1. Ra2ScSbO6 (Fm-3m), substitutional Se on the O site, 16.7% Se: hybrid DFT (HSE06) ⟨d⟩ from the doped site to its 2 NNs 2.542 Å, volume change per atom 17.39 %
2. Mg2Rh3Si (Cmmm): DFT (PBEsol) DOS within ~0.4 eV of E_F 0.236 states/eV per atom, VRH shear modulus G 88.38 GPa, E_Hill 224.1 GPa, Hill-averaged Poisson ratio 0.268, longitudinal sound velocity v_l (polycrystalline) 5.980 km/s, shear sound speed (polycrystalline) 3.367 km/s
3. LiInF3, (001) film, about 13 Å thick (on the ordered crystal's own axes), with Al for the outermost In: HISS+SOC calculated energy gap 0.00 eV
4. stannite Cu2HgSiTe4 (I-42m), (100) surface, 12.2 Å film: DFT (PBEsol) mean nearest-neighbour (NN) spacing 2.606 Å, film thickness (nucleus to nucleus) 12.25 Å, minimum atomic pair distance r_min 2.487 Å
5. ZrSiP2 (P1), substitutional Te on the P site (next to 1 Si), 1 in 14: optB88-vdW DOS within ~0.4 eV of E_F 0.228 states/eV per atom
6. SrHf3As4 (P63/mmc): SG4 DOS within ~0.4 eV of E_F 0.360 states/eV per atom
7. TaPd (P4/nmm), substitutional As on the Ta site, 1 in 16: hybrid DFT (HSE06) substitution energy E_sub 0.55 eV
8. WC-type VN (P-6m2): N12 DOS within ~0.4 eV of E_F 0.267 states/eV per atom
9. Hf6B3N2 (C2/m): PET-OMat-S (machine-learned potential) ΔH_f -1.02 eV/atom
10. IrRh2NiAl4 (R-3m), (10-10) facet, 3.6 Å film: MACE-MPA-0 (machine-learned potential) surface energy γ 2.08 J m-2
11. ordered In0.5Al0.5P0.5Sb0.5 (R3m), substitutional Mg on the In site (next to 4 Sb), 1 in 8: r2SCAN+D3(BJ) substitution energy E_sub -0.58 eV
12. GdMn2Si2 (I4/mmm): DFT (PBEsol) average volume per atom 15.3 Å^3/atom